{"compound": "Sn3Ge2Se10", "space_group": "P-1, no. 2", "system": "V(Se)^{×} center (site 4 of 5), 30-atom supercell, elemental reference states", "method": "MACE-MPA-0 (machine-learned potential)", "remark": "doubtful: it includes the strain energy of another functional's geometry", "ΔE_f [eV]": 0.73}